DFT results

With N12-SX, we obtain for a neutral missing Ti atom in orthorhombic titanium monosilicide [Cmmm] (32-site supercell) a density of states within about 0.4 eV of the Fermi level of 0.405 states/eV per atom.

With PBEsol, we obtain for orthorhombic Ce2Co3IrB4C2 [C222] a density of states within about 0.4 eV of the Fermi level of 0.912 states/eV per atom and an energy of mixing from CeIr2B2C and CeCo2B2C in the I4/mmm structure of -3.094 meV/atom.